Simulation summary

At the BEEF-vdW on rev-vdW-DF2 geometries level, an ordered monolayer of C6H6O (R-OH → RO* + ½ H2, R = phenyl) on bare (111)-oriented gold surface (remark: not checked against measurements; without the herringbone reconstruction; a small difference, which magnifies errors) shows a differential reaction energy per molecule from 3.43 to 3.92 molecules/nm² (negative = favorable) of -0.4 eV and a differential reaction energy per molecule from 3.92 to 4.58 molecules/nm² (negative = favorable) of 0.6 eV.